Simulation summary

Formula & Space group & Case & Method & Remark & Result \\
\hline
beta-Si3N4 & P63/m & B on Si's site next to interstitial H, net spin 1 μB at charge -1 and 0 μB at charge -2, in a metastable form at charge -2 & DD-r2SCAN & one charge is never the lowest (negative U); it has rearranged away from the named sites; the pair isn't bound at some charges; such values missed their lab check & lattice relaxation energy in charge state -1, starting from the relaxed structure of charge state -2 2.30 eV; lattice relaxation energy in charge state -2, starting from the relaxed structure of charge state -1 1.72 eV \\
interstitial O in amorphous In-Ga-Zn oxide (In:Ga:Zn = 10:1:1) & - & at a site where it rests at charge 0 as a peroxide ion, with O bonded to In at 2.24 Å, Ga at 2.26 Å, In at 2.27 Å, and O bonded to In at 2.14 Å, In at 2.29 Å & r²SCAN & a learned potential made the glass; not checked against measurements, and a related check on crystals missed; one site in one model & transition level ε(0/-2) measured from the VBM 0.74 eV \\
Ca$_2$MgPt$_2$ & Immm & - & HSE & not checked against measurements & total Fermi surface area, summed over both spins 20.6 Å⁻²; average Fermi velocity 8.78 ×10⁵ m/s; density of states at the Fermi level 0.344 states/(eV atom) \\
4H-SiC & - & B$_{\mathrm{Si}}$–O$_{\mathrm{i}}$ pair, 4H polytype, charge 0, spin 1/2, on the hexagonal site of Si, about C1 symmetry, nucleus: O with 1 B at 1.38 Å and 1 C at 1.44 Å, part of the defect, 2.29 Å from the atom with the most spin & HSE & - & ¹⁷O A-tensor eigenvalue of smallest magnitude -120 MHz; ¹⁷O HFC principal value A$_{ii}$ (second largest in magnitude) -121 MHz; largest-magnitude principal value of the ¹⁷O hyperfine tensor -149 MHz; core spin-polarisation contribution to A$_{iso}$(¹⁷O) 5.47 MHz \\
Al(Me-amd)(CH$_3$)$_2$* → Al(Me-amd)(CH$_3$)* + CH$_3$* on the Al/Rh-terminated RhAl(110) surface & - & Me-amd: N,N'-dimethylacetamidinate & optB88-vdW//rev-vdW-DF2 & this method puts whole depositions too far uphill & energy change of the surface reaction, each species adsorbed on its own -0.24 eV \\
non-crystalline In–Ga–Zn oxide with [In]:[Ga]:[Zn] = 4:1:1 & - & mean spectrum of 32 random O atoms, defects: none, broadening: 1 eV, energy calibration: ZnO peak (expt.) & r2SCAN with a full core hole & not checked against measurements; a learned potential made the glass & σ$_{peak}$ (O K-edge absorption, 1st of 2 peaks) 0.93 Mb; absolute height of the 2nd of 2 peaks in the oxygen K-edge absorption spectrum 0.77 Mb \\
gas-phase oxidative addition Ru(cymene) + HI → RuH(cymene)I & - & cymene: p-cymene & ωB97X-D3(BJ) (ωB97X-V for some structures) & - & 298 K reaction entropy at 1 bar -160.7 J/(mol K); ΣZPE(products) − ΣZPE(reactants) 14.7 kJ/mol \\
gaseous [(CuF)2]⁺ & - & doublet, cation of: copper monofluoride dimer & ωB97X-D3(BJ) & - & min. Hirshfeld spin on one F atom 0.01; highest F Hirshfeld spin population 0.14 \\
gaseous Ru(OMe)2 & - & name: dimethoxoruthenium & ωB97X-D3(BJ) & - & central atom–ligand distance d(Ru–O) 1.894 angstrom; O–Ru–O angle 179 degrees \\
InGaZnO$_4$ & P2/m & Ga$_{\mathrm{Zn}}$–V$_{\mathrm{Zn}}$ pair, Ga and Zn ordered in rows, charge -1, atom: O with 3 In at 2.09 to 2.10 Å, 2.0 Å from the defect & PBEsol ΔSCF on r2SCAN geometries & such values missed their lab check & O 1s BE shift referenced to the same crystallographic site in the pristine host -1.12 eV; ΔE$_B$(O 1s) relative to the perfect-crystal O site average -1.35 eV \\
Mo/o-Hf$_{0.5}$Zr$_{0.5}$O$_2$/Mo stack in short circuit ((001)-oriented Pca2_1 film, (110)-oriented metal) & - & 8 cation planes thick, ordered alloy, bcc Mo strained to fit the film, abrupt single-domain model, polarization counted from cubic fluorite, with Ta in place of all the outermost cations and 1/2 O added for each outermost cation at its top interface, polarized toward the top interface & PBEsol on r2SCAN+rVV10 geometries & not checked against measurements & shift in the top-electrode electron injection barrier, referenced to the stoichiometric interface -0.15 eV \\
gaseous FeOF2⁻ & - & sextet, anion of: difluorooxoiron & B2GP-PLYP-D3(BJ)//ωB97X-D3(BJ) & the quartet is spin-contaminated, so the true gap may differ much & change in electronic energy from sextet to quartet 0.73 eV \\
amorphous SiO$_2$ with 4.1 OH/nm² & - & tricarbonyl(trimethylenemethane)ruthenium adsorbed on a full inhibitor layer of butylphosphonic acid (bound by BuPO3H2 + OH* → PC4H10O3* + H2O; 3.4 per nm²), 1.45 nm² supercell, gas pressure 10 Pa & transition-state theory on rev-vdW-DF2//r2SCAN+rVV10 & not checked against measurements; one patch of a glass that a learned potential made; the slab has a lower form; with estimated vibrations & log10 θ$_{mol}$,eq (fractional, non-reactive) at 250 °C -9.2 \\
F on O's site in amorphous In-Zn oxide (In:Zn = 1:5) & - & charge -1, as a fluoride ion, with two electrons trapped near it, with F bonded to Zn at 1.93 Å, Zn at 2.02 Å, Zn at 2.50 Å & r²SCAN & a learned potential made the glass; in a larger cell the conduction band may take its electrons & harmonic frequency of the defect's highest localized mode with the host clamped 441 cm⁻¹; Bader effective charge of that F -0.80 e \\
pristine Cu(111) & - & tetrakis(ethylmethylamido)hafnium adsorbed on a full inhibitor layer of butylphosphonic acid (bound by BuPO3H2 → PC4H10O3* + ½ H2; 5.4 per nm²), in-plane cell area 1.48 nm² & r2SCAN+rVV10 & - & shortest distance from the molecule's N to an inhibitor's H 2.63 angstrom; Hf height of the precursor above the pristine layer's top heavy atom 4.4 angstrom; q$_{Bader}$ of the adsorbed molecule 0.01 e \\
H_i at the Σ3 (112)[1-10] STGB in CsCl-type RuAl & - & A = 0.87 nm² per solute & r²SCAN & not checked against measurements; the host has moments that may be an artifact & solute-induced change in the work of separation per solute atom in the Rice-Wang model, lowest-energy site on either fracture surface (negative = embrittling) -0.75 eV; ΔW$_{sep}$ per unit area with the solute on its preferred fracture surface, at the most stable site -0.14 J/m2; surface segregation energy from an interstitial site in bulk RuAl, solute at its most stable site on either fracture surface (negative if bound) -1.04 eV \\
the aqueous cleavage of the Si-O bond of Si(OH)3-OB(OH)2 (a cluster model of borosilicate glass) by water & - & 3 further explicit waters, in pure water, associative path & r2SCAN-D4/SMD//B3LYP-D4 & this method missed its lab check; the change with temperature is unreliable & log10(k$_{Eyring}$/s⁻¹) per bond at 80 °C in pure water 1.7; log10(k$_{Eyring}$/s⁻¹) per bond at 160 °C in pure water 1.9 \\
unfunctionalized Cu$_2$O(111) & - & ordered monolayer of the phosphonic acid C6H6F9O3P (R-PO(OH)2 → RPO3H* + H*, R = 1H,1H,2H,2H-perfluorohexyl, H* on a surface anion) & r2SCAN+rVV10 on rev-vdW-DF2 geometries & not checked against measurements; a non-stoichiometric surface may be more stable; a small difference, which magnifies errors; at one density or more, a proton has passed between the heads, so the equation gives their average form; at one density or more, includes a rearrangement of the surface; at one density or more, protons moved, so the layer isn't quite the equation's product & energy change per molecule added on taking the packing density from 1.61 to 2.15 per nm² (negative if energy is released) -3.5 eV \\
the reaction AlCl* → Al* + Cl* on Mo(321) & - & - & optB88-vdW//rev-vdW-DF2 & this method puts whole depositions too far uphill & energy change of the surface reaction, each species adsorbed on its own -0.49 eV \\
S substituting for Al at the coincidence interface of Al-terminated θ-CuAl2(001) with Ti(0001) & - & on the Al site 0.2 Å from the interface, 1 solute atom per 1.08 nm², 3:15 surface cell match, 15° rotation, Ti strained by 0.1% and -3.6% & r²SCAN & not checked against measurements; an idealized interface, with no sites tried inside the Ti; the partner has distorted; a lower, rearranged form isn't counted; the host has moments that may be an artifact; the interface was relaxed in a higher electronic state & solute binding energy relative to a substitutional site in bulk CuAl$_2$, negative if bound -1.34 eV \\
monoclinic ZrO2 & P21/c & interstitial N, charge -2, spin 1/2, about C1 symmetry, nucleus: O with 4 Zr at 2.11 to 2.27 Å, 2.67 Å from the atom with the most spin & HSE & this charge is never the stable one & net p-electron spin within the atom's projector augmented-wave sphere 0.010 electrons \\
gaseous InMe(NEtMe) & - & name: (ethylmethylamido)(methyl)indium & ωB97M-V//ωB97X-D3(BJ) & - & In 5p character of the vertically ionized orbital 33 %; In 5s character of the vertically ionized orbital 31 %; C 2p character of the vertically ionized orbital 17 %; N 2p character of the vertically ionized orbital 5 %; contribution from outside the free atoms' occupied shells to the orbital emptied by vertical ionisation 6 %; hole-orbital RMS radius (vertical ionisation) 2.0 angstrom \\
[Ru(C$_2$O$_4$)$_2$(H$_2$O)$_2$]- (solvent: water) & - & octahedral, doublet, ligand bound by 4 carboxyl O; ligand, in any protonation state: oxalate & ωB97M-V/SMD//B3LYP-D4 with no outer waters & - & HOMO energy -9.119 eV; LUMO level (possibly a diffuse orbital) -0.788 eV; continuum solvation energy -405.9 kJ/mol; magnitude of the dipole moment with the center of mass as origin 22.13 D \\
the reaction COOH* → CO2* + H* on Si-terminated hexagonal MoSi2(10-11) & - & - & r2SCAN+rVV10//rev-vdW-DF2 & not checked against measurements; the surface itself rearranges & energy change of the surface reaction, each species adsorbed on its own -0.23 eV \\
MgO & - & point defect Re$_{\mathrm{Mg}}$ & G0W0 from r2SCAN + r2SCAN relaxation energies & spin-orbit coupling matters here, and is left out; less sure for a partly filled d or f shell; the host's gap may be too narrow; not converged with the cell's size; not checked against measurements & transition level ε(0/-1) measured from the VBM 6.34 eV \\
gas-phase reaction AuCl(vtms) → AuCl + SiMe3(vinyl) & - & vtms: vinyltrimethylsilane & ωB97M(2)//PBE0-D3(BJ) & this method missed its lab check & bond dissociation energy at 298 K (as an enthalpy) 218.8 kJ/mol \\
aqueous cleavage of the Si-O bond of SiH2(OH)-OSiH3 (a cluster model of hydrogen silsesquioxane) by acid hydrolysis with H3O⁺ & - & 3 additional explicit H₂O, etchant at 1 mol L⁻¹, associative reaction path & r2SCAN-D4/SMD//B3LYP-D4 & this method missed its lab check; probably too high, as the hydronium must stay beside the bond & ΔG$_{RC}$ relative to isolated reactants (T = 25 °C) 29.3 kJ/mol; ΔG of the adduct intermediate with respect to the separate reactants at 25 °C 77.8 kJ/mol; Gibbs free energy change from the separated reactants to the product complex at 25 °C 47.9 kJ/mol \\
HfSe$_2$(1L)/Ga$_2$Se$_3$(1L) stack (polar Ga$_2$Se$_3$, α-In$_2$Se$_3$ prototype) & - & 1×1 on 1×1 cells, the polar layer strained to fit & r2SCAN+rVV10 & not checked against measurements & biaxial strain of the α-In2Se3-type Ga2Se3 layer -0.74 %; HfSe$_2$ layer biaxial strain 0.00 % \\
gas-phase ion-pair formation e⁻ + NbO(OMe)2 → Nb(OMe)2⁺ + O⁻ + e⁻ & - & - & B2GP-PLYP-D3(BJ)//ωB97X-D3(BJ) & not checked against measurements & thermochemical onset at 0 K 12.64 eV \\
zinc-blende ZnS(110), with one H2S for each top Zn, a third of them split into SH and H & - & reaction S-H* + HfCl4 → S-HfCl3* + HCl (first ligand exchange), in-plane supercell area 1.22 nm² & r2SCAN+rVV10 & - & Bader partial charge of the reacting sulfur atom at the transition state -0.57 e; Bader partial charge of the reacting hydrogen atom at the transition state 0.34 e; Bader partial charge of the reacting hafnium atom at the transition state 2.39 e; Bader partial charge of the reacting chlorine atom at the transition state -0.37 e \\
tetragonal BaTiO3 & P4mm & interstitial H & r2SCAN with HSE06 band edges & the perfect host is probably unstable at 0 K; a lower state may be missing & most positive stable charge state 1 e; lowest stable defect charge state 0.00 e \\
aqueous-phase oxidation of Si(SiH$_3$)$_3$-SiH$_3$ (a model cluster for silicon) by HO$_2$⁻ at the Si-Si bond & - & stepwise oxidation mechanism, 3 additional explicit waters, etchant concentration 1 mol/L & PBE0-D3(BJ)/SMD//B3LYP-D4 & this method missed its lab check & Gibbs free energy of the first transition state (Si-O bond formation) relative to the separated reactants at 25 °C 38.4 kJ/mol; free energy ΔG of the first reaction intermediate (scissile bond intact) relative to the separate reactants at 25 °C 24.0 kJ/mol; free energy of the Si–Si cleavage transition state TS2 at 25 °C relative to the reactants at infinite separation 41.5 kJ/mol; Gibbs free energy of the second intermediate (bond cleaved, nothing in its place) relative to the separated reactants at 25 °C 20.9 kJ/mol; Gibbs energy of the third transition state relative to the separated reactants (Si-O forms, O-O breaks and H transfer, 25 °C) 47.3 kJ/mol; Gibbs free energy change from the separated reactants to the product complex at 25 °C -450.3 kJ/mol \\